DFT results

According to DFT (r2SCAN), orthorhombic NiRh2Ir (Pmmm) has an EFG tensor eigenvalue Vzz for Ni of -4.14 ×10²¹ V/m², a quadrupole asymmetry parameter for nickel of 0.69, a Ni quadrupolar coupling constant CQ (absolute value) of 16.2 MHz, a highest Ni NQR frequency of 8.73 MHz, an EFG tensor eigenvalue Vzz for Rh of -1.71 ×10²¹ V/m² and a quadrupole asymmetry parameter for rhodium of 0.60.